ordered In0.75Al0.25As in Amm2; LAK (remark: doubtful: it includes the strain energy of another functional's geometry); ΔE relative to the Cm ordered structure (42% unlike pairs): 6.447 meV per atom
ordered Sn0.125Si0.375Ge0.5 in Cc; PW91 (remark: doubtful: it includes the strain energy of another functional's geometry); ΔE relative to the Cm ordered structure (42% unlike pairs): -4.879 meV per atom